Computed values

Crystal	Space group	System	Theory	Remark	Result
covellite CuS	P63/mmc	neutral S vacancy (4-fold site), 36-atom cell, Cu-rich	DFT-PBEsol	-	defect formation energy 1.5 eV
Ga(001) slab	Cmce	11.6 Å slab	DFT-PBEsol	doubtful	density of states within about 0.2 eV of the Fermi level 0.256 states/eV per atom